{"compound": "amorphous Ti72Al18N10", "system": "melt-quenched", "method": "PBEsol", "remark": "one sample is partly crystalline; a learned potential made the glass", "typical distance from N to the nearest N [Å]": 3.00, "typical distance from N to the nearest Al [Å]": 3.37, "typical distance from N to the nearest Ti [Å]": 2.02, "typical distance from Al to the nearest Al [Å]": 2.73, "typical distance from Al to the nearest Ti [Å]": 2.67, "typical distance from Ti to the nearest Ti [Å]": 2.65}